Calculated properties

According to HSE06, a Si vacancy near the interface of SiO2 on Si(001) (model 3) (3.3 Å into the Si from interface 2, at a site bonded to 4 Si, Fermi level at the VBM of Si, against Si) (remark: one site in one model; the defect moves or rebonds away from this site; not checked against measurements) has a ΔEf, charge state +2 of 2.68 eV.

At the r2SCAN level, amorphous Ru46W28N26 with one ruthenium atom removed (unweighted average over sites) (remark: not checked against measurements; a learned potential made the glass; only 2 sites gave a value; sites were chosen for an easy hop of the host's atom) shows a ΔEf relative to bulk ruthenium of 0.96 eV.

According to RPBE, the surface vacancy on fcc Rh(331) (larger periodic cell containing 180 sites, ideal bulk-truncated surface) (remark: not checked against measurements) has a formation energy relative to the bulk of 0.50 eV.

At the rev-vdW-DF2 level, Ti(HF)(NH)F2 adsorbed on N/Ti-terminated TiN(100) (remark: this method missed its lab check; some starts fell apart, so it may be short-lived) shows a formation energy relative to Ti(s), HF(g), NH3(g) and H2(g) of -5.53 eV.

At the r2SCAN+rVV10//rev-vdW-DF2 level, Ni(cyclo[C(CHCH3)CHCHCHCH])(EtCp) adsorbed on Al/Ni-terminated NiAl(110) (remark: the same calculation in rev-vdW-DF2 missed its lab check) shows a formation energy (reference species: Ni(s), CH4(g), H2(g)) of 15.62 eV.

At the rev-vdW-DF2 level, an adsorbed Ir atom on F-covered Ir(211) (F coverage 5.5 nm⁻²) (1.09 nm² of surface per periodic cell) (remark: this method missed its lab check on clean surfaces; an adsorbed state may be short-lived) shows a formation energy against Ir(s) of 0.95 eV and an adsorption energy penalty vs. the clean surface (positive = weaker binding) of 0.43 eV.

According to optB88-vdW//rev-vdW-DF2, CHCCC adsorbed on the Al-terminated Al3Ta(110) surface (remark: the same calculation in rev-vdW-DF2 missed its lab check) has a reaction energy of formation from gaseous CH4 and gaseous H2 of 6.57 eV.

At the r2SCAN+rVV10//rev-vdW-DF2 level, atomic Ni adsorbed on Ni/Si-terminated NiSi(111) (remark: the same calculation in rev-vdW-DF2 missed its lab check) shows a formation energy against Ni(s) of -0.51 eV.

According to rev-vdW-DF2, CHCHCCCH adsorbed on CoSi(100) exposing both Co and Si atoms (remark: this method missed its lab check) has a reaction energy of formation from gaseous CH4 and gaseous H2 of 6.21 eV.

According to HSE06, Cl interstitial in 1:3:6 (In:Ga:Zn) amorphous In-Ga-Zn oxide (site where it sits as a chloride ion in charge state -1, Cl bonded to two Zn atoms at 2.36 and 2.51 Å, EF at the CBM, relative to ½Cl2) (remark: a learned potential made the glass; not checked against measurements; one site in one model) has a ΔEf (charge -1) of -1.47 eV.

At the rev-vdW-DF2 level, adsorbed CHCCHC(C)CHC on Ru(10-11) (remark: this method missed its lab check) shows a reaction energy of formation from gaseous CH4 and gaseous H2 of 6.11 eV.

At the HISS level, a Ge vacancy near the interface of pseudomorphic Si0.75Ge0.25 on Si(001) (4.9 Å into the Si0.75Ge0.25 from interface 1, at a site bonded to 1 Ge + 3 Si, Fermi level at the VBM of Si0.75Ge0.25, against Ge) (remark: one site in one model; not checked against measurements) shows a ΔEf, charge state +2 of 4.41 eV, a ΔEf, charge state +1 of 4.27 eV, a ΔEf, charge state 0 of 4.37 eV, a ΔEf, charge state -1 of 5.04 eV and a ΔEf, charge state -2 of 6.07 eV.

At the HISS level, amorphous InGaZnO4 (quenching rate = 3 K/ps) with one O atom replaced by F (threefold O site in the pristine host with Ga at 1.84 Å and In at 2.06 and 2.12 Å, EF = EC, ½F2 and ½O2 as references) (remark: a learned potential made the glass; not checked against measurements; one site in one model) shows a ΔEf (charge +1) of -0.17 eV and a ΔEf (charge -1) of 0.75 eV.

At the r2SCAN level, one F atom replacing one O atom in amorphous In-Ga-Zn oxide (In:Ga:Zn atomic ratio 4:2:3) (O site, original bond lengths Ga–O 1.82 Å, Zn–O 1.97 and 2.02 Å, In–O 2.26 Å, EF at the CBM, referenced to ½F2 and ½O2) (remark: a learned potential made the glass; not checked against measurements; one site in one model; in a larger cell the conduction band may take its electrons) shows a ΔEf (charge -1) of 1.21 eV.

At the HSE06 level, N on O's site in amorphous In-Zn oxide (In:Zn = 1:5) (mean over 4 sites with 4 Zn around the defect's anion, Fermi level at the conduction band minimum, against ½N2 and ½O2) (remark: a learned potential made the glass; not checked against measurements, and a related check on crystals missed; a single hole may be bound too weakly) shows a ΔEf (charge 0) of 4.83 eV.

According to rev-vdW-DF2, Nb(CO)3 adsorbed on the Si-terminated NbSi2(10-12) surface (remark: this method missed its lab check) has a formation energy relative to Nb(s), CH4(g), H2O(g) and H2(g) of 3.96 eV.

At the r2SCAN+rVV10//rev-vdW-DF2 level, CH3CH(CH3)N* on Al-terminated θ-CuAl2(001) (remark: the same calculation in rev-vdW-DF2 missed its lab check) shows an E_f [CH4(g)/NH3(g)/H2(g) reference] of 0.72 eV.

At the RPBE//rev-vdW-DF2 level, SiClF on Ni-terminated δ-Ni2Si(100), axes b < a < c (remark: the same calculation in rev-vdW-DF2 missed its lab check) shows a formation energy relative to HF(g), SiH4(g), HCl(g) and H2(g) of -2.35 eV.

At the DD-PBE0 level, Cl on O's site in amorphous In-Ga-Zn oxide (In:Ga:Zn = 3:1:1) (at an O site originally bonded to Ga at 1.83 Å, In at 2.07 Å, In at 2.20 Å, Fermi level at the conduction band minimum, against ½Cl2 and ½O2) (remark: a learned potential made the glass; not checked against measurements; one site in one model) shows a ΔEf (charge +1) of 1.92 eV.

According to HSE06 (relaxed in HSE06), one Cl atom replacing one O atom in amorphous In-Ga-Zn oxide (In:Ga:Zn atomic ratio 4:1:1) (site mean, EF set to the CBM, μ values = ½E(Cl2) and ½E(O2)) (remark: a learned potential made the glass; not checked against measurements; some sites trap no further electrons) has a ΔEf (charge +1) of 1.76 eV.

According to HSE06 (relaxed in HSE06), a-In-Ga-O (In:Ga = 1:2) containing an Cl_i defect (at a site where it rests at charge -1 as a chloride ion, with Cl bonded to Ga at 2.46 Å, Ga at 2.47 Å, In at 2.88 Å, Fermi level at the conduction band minimum, against ½Cl2) (remark: a learned potential made the glass; not checked against measurements; one site in one model; includes a lasting rearrangement of the glass) has a ΔEf (charge -1) of -0.76 eV.

At the optB88-vdW//rev-vdW-DF2 level, the surface species AlH(pentane-2,4-dionato) on aluminum/rhodium-terminated RhAl(110) (acac: acetylacetonate) (remark: the same calculation in rev-vdW-DF2 missed its lab check) shows a formation energy relative to Al(s), CH4(g), H2O(g) and H2(g) of 1.23 eV.

According to HISS, interstitial Cl in amorphous In-Zn oxide (In:Zn = 1:1) (at a site where it rests at charge -1 as a chloride ion, with Cl bonded to In at 2.51 Å, Zn at 2.57 Å, Zn at 2.69 Å, Zn at 2.75 Å, Fermi level at the conduction band minimum, against ½Cl2) (remark: a learned potential made the glass; not checked against measurements; one site in one model) has a ΔEf (charge -1) of -0.40 eV.

According to DD-PBE0, one F atom replacing one O atom in amorphous In-Ga-Zn oxide (In:Ga:Zn atomic ratio 2:1:2) (at an O site with original Zn–O bonds of 2.03 and 2.08 Å and In–O bonds of 2.11 and 2.25 Å, EF at the CBM, referenced to ½F2 and ½O2) (remark: a learned potential made the glass; not checked against measurements; one site in one model; includes a lasting rearrangement of the glass) has a ΔEf (charge +1) of -1.04 eV.